First-principles data

[HSE06-D3(BJ) on r2SCAN+rVV10 geometries] one He atom on free-standing monolayer h-BN with a ten-atom hole (two fused rings) whose 8 rim atoms each carry one H, the relaxed defect's two sides differ, and one is called the upper (remark: r2SCAN+rVV10 missed its lab check on the few such cases measured; partly strain, at r2SCAN+rVV10's lattice constant): saddle-point energy for passage through the sheet, referenced to the gas phase = 0.070 eV, barrier to pass through the sheet from its physisorption well on the upper side = 0.082 eV
[r2SCAN] Al3Sc (Pm-3m), isolated [110] wire in vacuum, 0.95 nm in diameter,, 24 atoms per repeat, as Al18Sc6: g(E_F), electronic density of states per atom at the Fermi level = 0.399 states/(eV atom)
[r2SCAN] a-In–Ga–Zn–O with cation ratio In:Ga:Zn = 1:3:6, Zn atom (neighbours O at 1.95, 2.02, 2.13 and 2.32 Å; H at 1.62 Å; nearest metal Ga at 2.76 Å; 1.62 Å from the defect) at an O vacancy holding one H (charge -1; as H on metal; the missing O was bonded to 2 Ga and 1 Zn; nearest metals Ga at 1.8 Å, Zn at 2.0 Å, Ga at 2.4 Å, Zn at 2.5 Å and Zn at 3.1 Å) (remark: such values missed their lab check; a learned potential made the glass; it may ionize in a larger cell; metals trap two of the electrons, and in HSE06 such forms are almost never as stable as charge +1; the sign means little, as η is near 1): ⁶⁷Zn NMR quadrupolar coupling parameter C_Q = 18.5 MHz, η (EFG) = 0.97
[PBEsol ΔSCF on r2SCAN+rVV10 geometries] amorphous SiO2 with 4.1 OH groups/nm², surface O atom (bonded to Si, and to Si of the adsorbate; 0.4 Å below the adsorbate-free surface's top heavy atom) beside the adsorbed product of the step O-H* + SiH2(NEt2)2 → O-SiH2(NEt2)* + HNEt2, coverage 0.69 per nm² (remark: its lab check passed, but had no case like this; one small patch, and a learned potential made the glass; the surface is metastable, as it has a lower form; the product may have lower forms): O 1s binding energy (referenced to the vacuum level of the adsorbate-free surface, calibrated to one measured line) = 538.12 eV, XPS chemical shift of O 1s from the substrate component = -0.04 eV
[r2SCAN ΔSCF on r2SCAN+rVV10 geometries] gaseous trimethoxy(phenyl)silane (SiPh(OMe)3), O atom (bonded to C and Si; one of 3 alike), isolated molecule: oxygen 1s ionisation energy referred to the vacuum level and calibrated against one measured line = 537.81 eV, XPS chemical shift of O 1s vs. O bonded to 2 H in H2O(g) = -2.09 eV, initial-state O 1s chemical shift referenced to O bonded to 2 H atoms in the free H2O molecule = -0.29 eV, O 1s core-level shift minus its initial-state part, relative to O bonded to 2 H in gas-phase H2O = -1.80 eV
[r2SCAN+rVV10] β-Si3N4(0001) (NH2: 6.0 nm⁻², NH: 6.0 nm⁻²), band of the Si-N stretch of NH2 bonded to Si (mixed with the motion of the slab's own bonds; one mode per cell) at the reacting site before the step N-H* + SiMe3Cl → N-SiMe2Cl* + CH4, 1.5 nm² cell (remark: not checked against measurements): integrated IR absorption intensity per cell, polarised along the surface normal = 23 km/mol
[LDA] Sr3Ti2O7 in the Ruddlesden-Popper structure with 2 substitutional Zr on the Ti sublattice per 2-formula-unit cell, lowest arrangement found, stress-free, space group P21, the ideal Ruddlesden-Popper cell's axes a ≤ b (remark: not checked against measurements; functionals disagree on whether it's polar; includes local shifts around the defects): average polar displacement of Ti along a = 0.005 Å, mean polar off-centring of titanium along the b axis = 0.005 Å, mean Ti polar displacement ⟨u_c⟩ = 0.000 Å
[r2SCAN+rVV10] a shorted capacitor of wurtzite AlN (0001) between LaO-ended LaNiO3(001) electrodes, 8 cation planes thick, cubic perovskite LaNiO3 strained to fit the film, abrupt single-domain model, at the interface that the polarization points toward (remark: not checked against measurements; an electrode reconstructed): d(outermost film cations–first electrode plane) = 2.68 Å, buckling of the first electrode layer = 1.53 Å, Q_Bader/A of the electrode's nearer half = -4.35 e/nm², average net charge on the film's outermost nitrogen atoms from Bader analysis = -2.40 e, signed distance from the film's outermost cation plane to its outermost nitrogen atom (outward positive) = -0.36 Å
[HSE06 ΔSCF] all-amorphous Al2O3-on-SiO2 stack, Al atom (bonded to 4 O at 1.70 to 1.93 Å; 2.6 Å from the defect's centre; 3.0 Å into the amorphous Al2O3 from the interface) at an O vacancy (charge +2; 0.6 Å into the amorphous Al2O3 from the interface) in a stack (remark: atoms' shifts narrowly missed their lab check; one small model of the interface; the frozen core made Al's shifts 12% off in test molecules): Al 2p chemical shift from the average binding energy in the bulk-like region of the amorphous Al2O3 in the absence of the defect = 1.38 eV
[transition-state theory on rev-vdW-DF2//r2SCAN+rVV10] bare Cu(111), reaction [C8H17S]* + HfCl4 → Cl* + [C8H17S]HfCl3 at a full inhibitor layer of 1-octanethiol (bound by OctSH → C8H17S* + ½ H2; 6.1 per nm²), less one molecule per cell,, 1.48 nm² cell, gas at 10 Pa (remark: not checked against measurements; from a constrained structure, not a true saddle; the products lie above the transition state; the separated products may be too high; the top may be a constrained point on the way into the layer; with estimated vibrations): lg(r_net / s⁻¹) per site, competing pathways excluded, T = 150 °C = -14.7, lg(r_net / s⁻¹) per site, competing pathways excluded, T = 250 °C = -12.0, lg(r_net / s⁻¹) per site, competing pathways excluded, T = 350 °C = -10.2
[ωB97M-V//PBE0-D3(BJ) in PySCF] gas-phase reaction ZnF2 + NH3 → ZnF(NH2) + HF (remark: not checked against measurements; the saddle lies below the separated products; the reactants first form a complex; the barrier from the reactants' complex may be much higher): one-step enthalpic barrier at 298 K, measured from the isolated reactants = -14.6 kJ/mol
[r2SCAN+rVV10] bare Mo(110), reaction tBuCOOH → C5H9O* + O* + H* (in which further bonds part too; tBuCOOH = pivalic acid), 1.12 nm² cell: d_TS(O–H) of the bond cleaved in the reaction = 1.26 Å, minimum possible magnitude of the transition state's imaginary frequency = 1418 cm⁻¹, zero-point energy correction to the transition-state energy relative to the separated reactants = -0.24 eV
[transition-state theory on HSE06-D3(BJ)//r2SCAN+rVV10] amorphous Ta2O5 with 4.7 OH/nm², reaction [C6H5N]H* + MoO2Cl2 → [C6H5N]MoOCl2(OH)* at a full inhibitor layer of aniline (bound by aniline + OH* → C6H6N* + H2O; 3.9 per nm²), 1.27 nm² cell, gas at 10 Pa (remark: not checked against measurements; one patch of a glass that a learned potential made; the slab has a lower form; with estimated vibrations): Arrhenius activation energy for reaction from the adsorbed state (400 °C) = 1.22 eV, base-10 logarithm of the unimolecular rate constant from the adsorbed state in s⁻¹ at 400 °C = 1.7, log10 of the reverse rate constant in s⁻¹ at 400 °C = 11.2, base-10 logarithm of the per-site forward rate in s⁻¹ at 400 °C, assuming no reverse reaction = -6.6
[PW6B95-D3(BJ)//ωB97X-D3(BJ)] gas-phase MoO2Cl2 + AlI3 ligand-exchange product complex before dissociation into MoO2ClI and AlClI2, singlet (remark: not checked against measurements): relative enthalpy ΔH at 298 K (isolated reactants taken as zero) = -108.2 kJ/mol
[harmonic transition-state theory on r2SCAN+rVV10//rev-vdW-DF2] the reaction CH3CCH* → CH3CC* + H* on Si-terminated hexagonal MoSi2(10-11) (remark: the same calculation in rev-vdW-DF2 missed its lab check on barriers; a much lower path may exist): log10(k_1/s⁻¹), forward step, T = 200 °C = -2.9, log10(k_1/s⁻¹), forward step, T = 300 °C = -0.1, log10(k_1/s⁻¹), forward step, T = 400 °C = 1.9, 300 °C reverse rate constant per site at unit coverages, log10(k/s⁻¹) = 0.6, log10 of the reactive uptake coefficient per gas-surface collision at T = 300 °C = 0.0
[r2SCAN] interstitial B at the Al3Sc(111)/N-terminated TiN(111) coincidence interface, most stable interstitial site, one solute atom per 0.87 nm², matched at 1:4 surface cells, rotated by 0°, TiN strained by -3.4% and -3.4% (remark: not checked against measurements; an idealized interface, with no sites tried inside the TiN): energy change on segregation from an interstitial site in bulk Al3Sc (negative if energetically favourable) = 0.12 eV
[HISS] a-InGaZnO (In:Ga:Zn = 4:1:1) with one O atom replaced by N, at an O site originally bonded to In at 2.12 Å, In at 2.15 Å, In at 2.17 Å, In at 2.20 Å (remark: a learned potential made the glass; not checked against measurements, and a related check on crystals missed; one site in one model): energy of the oxygen vacancy filling reaction with half a molecule of N2 (defect charge 0 unfilled and -1 filled, Fermi level at the conduction band minimum, negative if favoured) = -0.47 eV, energy of the oxygen vacancy filling reaction with half a molecule of N2 (defect charge +2 unfilled and -1 filled, Fermi level at the conduction band minimum, negative if favoured) = 0.55 eV
[ωB97X-D3(BJ)] gaseous V(NH2)2⁻, quintet, anion of: diamidovanadium (remark: a ground state's spin is unsure; the ion may have a lower form): q_Hirshfeld(V) = -0.22 e, net Hirshfeld charge per NH₂ group = -0.39 e, Hirshfeld spin density on V = 3.82, integrated Hirshfeld spin density on each amido ligand = 0.09
[LDA on r2SCAN+rVV10 geometries] freestanding HfO2 membrane with (111) faces and 5 cation layers, derived from the cubic Fm-3m polymorph, with 4 H2O taken up on each face per 44 Å² cell (remark: not checked against measurements): ΔE_bulk of the parent phase relative to the m-phase (P21/c) = 166.0 meV per cation
[HSE06] Au2GaMg (P6_3/mmc) (remark: not checked against measurements): G/A (ballistic) across (0001) = 0.361 ×10¹⁵ S/m², G/A (ballistic) across (10-10) = 0.614 ×10¹⁵ S/m², G/A (ballistic) across (11-20) = 0.585 ×10¹⁵ S/m², G/A (ballistic) across (10-11) = 0.589 ×10¹⁵ S/m², ballistic conductance per area, mean over all planes = 0.537 ×10¹⁵ S/m²
[LAK on r2SCAN geometries] amorphous In-Ga mixed oxide with a molar In-to-Ga ratio of 1:1, In atom (bonded to 6 O; 3.54 Å from the defect) at an O vacancy holding one H (charge -1; as H on metal; the missing O was bonded to 3 In and 1 Ga; nearest metals In at 2.0 Å, Ga at 2.1 Å, In at 2.2 Å, In at 2.4 Å and Ga at 3.2 Å) (remark: such values missed their lab check, which had only other elements; a learned potential made the glass; it may ionize in a larger cell; metals trap two of the electrons, and in HSE06 such forms are almost never as stable as charge +1): ¹¹⁵In nuclear quadrupole coupling constant (C_Q) = 173 MHz
[rev-vdW-DF2] SiCl adsorbate on the silicon-terminated (111) face of TiSi2 in the C54 structure: nearest-neighbour distance from adsorbate Si to surface Si = 2.36 Å, minimum adsorbate–surface Si–Ti distance = 2.57 Å, internal Si-Cl bond length of the adsorbate = 2.08 Å
[DD-RSH-CAM] monoclinic O2Zr, Ti in an interstitial position: nearest-neighbor Ti-O distance (charge state -2) = 2.03 Å
[r2SCAN] tetragonal (P42/nmc) HfO2 with Gd on 12.5% of the cation sites, Ti on 6.25% of the cation sites and compensating vacancies on 3.12% of the O sites, stress-free, one quasi-random Hf26Gd4Ti2O62 cell (remark: the same calculation in r2SCAN+rVV10 missed its lab check; the tetragonal cell is distorted, and is tetragonal only on average; nearer to cubic than to tetragonal): ⟨ε^S⟩, static relative permittivity = 24.1, lowest eigenvalue of the clamped static dielectric tensor = 20.9, intermediate principal value of the clamped static dielectric tensor = 25.3, maximum principal static dielectric constant, strain-clamped = 26.0